Simulation summary

[r²SCAN] W17GaP2 (P4/mmm): calculated density = 16.52 g/cm³, E_coh per atom = 7.24 eV per atom, total DOS at the Fermi energy = 0.453 per eV per atom
[r²SCAN] Be2Sn2AsP3 (C2): calculated density = 4.29 g/cm³, energy above the convex hull of competing phases = 6 meV atom⁻¹, E_coh per atom = 3.67 eV per atom
[r2SCAN+rVV10] KPb5GaO12 (C2/m): calculated density = 7.71 g/cm³, energy above the convex hull of competing phases = 38 meV atom⁻¹, E_coh per atom = 4.05 eV per atom
[r2SCAN+rVV10] GdIn7TeSe19 (P1): calculated density = 5.32 g/cm³, energy above the convex hull of competing phases = 74 meV atom⁻¹, E_coh per atom = 3.28 eV per atom
[HSEsol] LuSc22MoSe24S24 (P1): calculated density = 4.32 g/cm³, energy above the convex hull of competing phases = 69 meV atom⁻¹
[PBEsol] LiNbO3-type FeScO3 (R3c): calculated density = 4.67 g/cm³, energy above the convex hull of competing phases = 55 meV atom⁻¹
[r²SCAN] HfNi10ZnGa8 (I4/m): calculated density = 9.38 g/cm³, energy above the convex hull of competing phases = 61 meV atom⁻¹, E_coh per atom = 4.23 eV per atom, total DOS at the Fermi energy = 0.37 per eV per atom
[r²SCAN] Li4Hf2O5 (P1): calculated density = 6.35 g/cm³, E_coh per atom = 5.65 eV per atom